1. RhBr3 (C2/m), sheet, 4 layers: HISS ionization energy 7.67 eV
2. Ru2RhAl3 (#123), Ag dopant on a Rh site (AgRh), substituted fraction x = 1/4: r2SCAN+rVV10 density of states within about 0.4 eV of the Fermi level 0.481 states/eV per atom
3. Si7C3 (#8), Al dopant on a Si site (AlSi) (site 4 of 7), substituted fraction x = 1/21: HSE06 substitution energy -0.34 eV
4. MgLaPtGe2 (#119): LDA density of states within about 0.4 eV of the Fermi level 0.268 states/eV per atom
5. Ti2InN (P63/mmc), Er substituting for Ti, 1 in 16: PBEsol lattice constant a 3.093 Å, lattice constant c 13.91 Å, mean distance from the doped site to its 3 nearest neighbours 2.273 Å, change in volume per atom 2.806 %
6. Cr2NiB2(010) slab (#71), film thickness 10.8 Å: HISS work function 5.25 eV
7. CsScGeBr6(11-20) slab (#149), film thickness 7.0 Å: PBEsol ionization energy 6.54 eV
8. H3CuZnO3Cl (#11): r2SCAN+D3(BJ) largest spin moment on one atom 0.698 μB
9. AIS (AgInS2) (#31), (100) face, film thickness 6.2 Å: PBEsol surface energy 0.35 J/m2
10. La8As2PNS3 (C2/m): PBEsol energy of formation -1.67 eV/atom
11. ScPd4Ga2Al(10-10) slab (#166), film thickness 5.1 Å: rev-vdW-DF2 calculated band gap 0.00 eV
12. SrIn8 (I4/mmm), (100) surface, 19.6 Å film: r²SCAN (remark: doubtful: the cells may differ in a second way, such as a distortion that only some of them made, so their differences needn't come from the stated change) work function 3.94 eV
13. KCu3Se2 (C2/m): HSE06 calculated widest gap near the Fermi level 1.037 eV, calculated gap between filled and empty levels 1.037 eV
14. La3Cu2Sn2 (#71): MACE-MPA-0 (machine-learned potential) bulk modulus 48 GPa
15. ZrNiCuZn (#216), Pt dopant on a Ni site (PtNi), substituted fraction x = 1/8: vdW-DF-cx density of states within about 0.4 eV of the Fermi level 0.682 states/eV per atom
16. MgCdZn2Te4 (#8): evGW0@PBEsol calculated band gap 1.81 eV